Computed values

| Formula | Case | Functional | Remark | Shift of the electron barrier (positive if the effective work function rises) [eV] |
|---|---|---|---|---|
| O_i in an W(110)/a-HfO2/W(110) stack | interface 1, 3.4 Å on the electrode side, density per area 8.8×10¹³ cm⁻² | PBEsol | one site in one model; includes a wider rearrangement of the stack; only its sign was checked against measurements | -0.05 |
| substitutional N on the C site in the Ti3AlC(001)/m-HfO2(001)/Ti3AlC(001) metal–insulator–metal stack | in the electrode, 2.1 Å from interface 1, coordinated by 6 Ti, 7.5×10¹³ cm⁻² | HSE06 | one site in one model; run without spin; only its sign was checked against measurements | 0.00 |
| O on N's site in a stack of monoclinic ZrO2(010) between TiN(001) electrodes with 5.5 more O per nm² | site in the electrode's interface layer (interface 1), CN(Ti) = 5, 9.2×10¹³ cm⁻² | LAK | one site in one model; only its sign was checked against measurements | -0.01 |
| O vacancy in a stack of amorphous HfO2 and amorphous SiO2 between TiN(001) electrodes with 1.7 more O per nm² | 4.1 Å from the electrode's outer plane at interface 2 (with the amorphous SiO2), in the amorphous SiO2, at a site bonded to 2 Si, 8.6×10¹³ per cm² | LAK | one site in one model; only its sign was checked against measurements | 0.10 |